compound	case	theory	remark	result
reaction Ti(CH3)2Cp2(g) + 2 SiHCl3(g) + 6 H2(g) → TiSi2(s) + 6 C2H4(g) + 6 HCl(g)	-	ωB97M-V with measured sublimation enthalpies and rev-vdW-DF2's formation energy of the solid	this method missed its lab check	reaction enthalpy at 298 K 5.07 eV
aqueous conversion of [Ce(CH4N2O)(H2O)7]³⁺ (square antiprismatic, doublet, ligand bound by 1 carbonyl O) to [Ce(CH4N2O)(H2O)8]³⁺ (tricapped trigonal prismatic, doublet, ligand bound by 1 carbonyl O)	balanced by liquid water; ligand, in any protonation state: urea	ωB97M-V/SMD//B3LYP-D4 with 12 explicit outer waters and a learned potential's vibrations	not checked against measurements; unsure by about 10 kJ/mol	standard Gibbs energy change at 25 °C 20.0 kJ/mol